DFT results

Task: estimate the r2SCAN meta-GGA result for LaRh (Cmcm).
Answer: unit cell dimension a 3.968 Å, unit-cell edge length b 11.504 Å and c-axis lattice parameter 4.136 Å